We ran r2SCAN on r2SCAN+rVV10 geometries on a C atom (in C5H2F6O2; bonded to 2 C and O) of reacted hexafluoroacetylacetone (enol) (turned into C6H5F6O2 (with CH3 from the slab, on Si)) on amorphous SiO₂ bearing 4.1 silicon-bound CH₃ groups per square nanometer (coverage 0.69 per nm²) (remark: one small patch, and a learned potential made the glass; other products may be lower) and found that its ground-state Bader charge of C is 0.53 e, its C Bader charge (core-hole state, incl. hole charge) is -0.54 e and its Bader electrons gained by the adsorbate upon core-hole creation (overestimates the charge transfer) is 0.19.